Computed values

formula; system; theory; remark; forward barrier [eV]; reverse barrier [eV]; reaction energy (final less initial state) [eV]
Si DB with three O nearest neighbours near the Si(001)/SiO2 interface (model #2); 2.6 Å into the amorphous SiO2 from interface 1, total charge 0, reaction: Si-Cl + H2O → Si-OH + HCl; HISS; "one path at one site in one model; not checked against measurements"; 1.07; 1.46; -0.39